Calculated properties

Calculations on the (11-20) facet of hexagonal CaZnSi (P63/mmc) (film thickness 10.4 Å) with optB86b-vdW (remark: doubtful: it includes the strain energy of another functional's geometry) yield an E_surf of 1.28 J/m².
Calculations on the (10-10) facet of hexagonal YAgSn (P63mc) (film thickness 4.0 Å) with SevenNet-0 (machine-learned potential) yield an E_surf of 1.08 J/m².
With EAM (force field), we obtain for the (110) facet of tetragonal NiAu2 (I4/mmm) (film thickness 10.0 Å) an E_surf of 1.21 J/m².
With HSEsol, we obtain for the (100) facet of tetragonal BaCaZn (P4/nmm) (film thickness 9.6 Å) (remark: doubtful: it includes the strain energy of another functional's geometry) an E_surf of 0.62 J/m².
Calculations on the (001) facet of monoclinic aluminium niobate (P2/c) (film thickness 12.2 Å) with HSE03 (remark: doubtful: it includes the strain energy of another functional's geometry) yield an E_surf of 1.43 J/m².
Calculations on the (11-20) facet of rhombohedral FrICl2 (R-3m) (film thickness 9.5 Å) with LAK (remark: doubtful: it includes the strain energy of another functional's geometry) yield an E_surf of 0.14 J/m².
Calculations on the (100) facet of monoclinic AgInSn3 (C2/m) (film thickness 9.2 Å) with LDA (remark: doubtful: it includes the strain energy of another functional's geometry) yield an E_surf of 0.50 J/m².
Calculations on the (10-10) facet of hexagonal Ca3NiIn3Ge2 (P-62m) (film thickness 12.6 Å) with SG4 (remark: doubtful: it includes the strain energy of another functional's geometry) yield an E_surf of 1.01 J/m².
With PET-OMAD-S (machine-learned potential), we obtain for the (110) facet of tetragonal Ta3W4Mo (P4/mmm) (film thickness 4.5 Å) an E_surf of 3.08 J/m².
Calculations on the (100) facet of tetragonal HfTi2Ga2 (P4/mbm) (film thickness 14.4 Å) with HSE06 (remark: doubtful: it includes the strain energy of another functional's geometry) yield an E_surf of 2.18 J/m².
With HSE06, we obtain for the (010) facet of monoclinic Ag3Al5 (Cm) (film thickness 5.8 Å) (remark: doubtful: it includes the strain energy of another functional's geometry) an E_surf of 0.92 J/m².
With HSE06, we obtain for the (10-10) facet of trigonal Ta2W (P-3m1) (film thickness 7.9 Å) (remark: doubtful: it includes the strain energy of another functional's geometry) an E_surf of 3.40 J/m².
With MACE-MPA-0 (machine-learned potential), we obtain for the (100) facet of tetragonal RuPt4Pd3 (I4/mmm) (film thickness 3.9 Å) an E_surf of 1.81 J/m².
With PBEsol, we obtain for the (100) facet of monoclinic YHOSe (P21/m) (film thickness 15.4 Å) an E_surf of 0.52 J/m².
With r2SCAN, we obtain for the (100) facet of orthorhombic LaAuInGa2 (Imm2) (film thickness 8.7 Å) an E_surf of 0.96 J/m².
With SevenNet-l3i5 (machine-learned potential), we obtain for the (110) surface of Ir4Al (I4/m) (8.5 Å film) an E_surf of 2.63 J/m².